Simulation summary

According to PBE, a (11-20)-oriented surface of GaAl4Sb5 (R3m) (4.4 Å thick) has an average nearest-neighbour interatomic distance of 2.644 Å, a film thickness measured between the outermost atomic centers of 2.789 Å and a shortest interatomic contact of 2.642 Å. At the PBEsol level, a (11-20)-oriented surface of delafossite AgInO2 (R-3m) (8.2 Å thick) shows an average nearest-neighbour interatomic distance of 2.063 Å, a film thickness measured between the outermost atomic centers of 6.570 Å and a shortest interatomic contact of 2.025 Å.